Hf3Te2 (I4/mmm), -0.75% biaxial strain in the (001) plane
functional: HSE06+D3(BJ)
calculated bandgap energy: 0.00 eV